Calculated properties

r2SCAN gives Ag3ZnSn in P21/m, no. 11 a number of electrons in occupied 4d states per Ag atom of 9.8, a DOS-weighted average of E − E_F over occupied Ag 4d states of -5.08 eV, a number of electrons in occupied 3d states per Zn atom of 10, a DOS-weighted average of E − E_F over occupied Zn 3d states of -7.73 eV, a number of electrons in occupied 5s states per Sn atom of 1.7 and a DOS-weighted average of E − E_F over occupied Sn 5s states of -7.16 eV.

r2SCAN+rVV10 gives C14H14FNO2 in P-1, no. 2 a number of electrons in occupied 2p states per C atom of 2.8, a mean energy of the filled carbon 2p states measured from the valence band edge of -4.48 eV, a number of electrons in occupied 1s states per H atom of 0.7, a mean energy of the filled hydrogen 1s states measured from the valence band edge of -4.70 eV, a number of electrons in occupied 2p states per O atom of 4.6 and a mean energy of the filled oxygen 2p states measured from the valence band edge of -3.17 eV.

r2SCAN gives LaNi4Rh in Cmmm, no. 65 a number of electrons in occupied 5d states per La atom of 2.4, a DOS-weighted average of E − E_F over occupied La 5d states of -2.79 eV, a number of electrons in occupied 4f states per La atom of 0.2, a DOS-weighted average of E − E_F over occupied La 4f states of -1.78 eV, a number of electrons in occupied 3d states per Ni atom of 8.8 and a DOS-weighted average of E − E_F over occupied Ni 3d states of -1.86 eV.

r2SCAN gives CaScSe2 in P4/nmm, no. 129 a number of electrons in occupied 3d states per Sc atom of 1.9, a DOS-weighted average of E − E_F over occupied Sc 3d states of -2.99 eV, a number of electrons in occupied 4p states per Se atom of 5.1 and a DOS-weighted average of E − E_F over occupied Se 4p states of -4.64 eV.